Computed values

formula, symmetry, functional, result
NbVO5(001) surface, #85, band alignment in G0W0 (on r²SCAN's bands), ionisation energy by G0W0 9.84 eV; electron affinity by G0W0 at the most stable face 6.21 eV
Y2Ni2O7, #74, r2SCAN, magnetic moment 0.00 μB/atom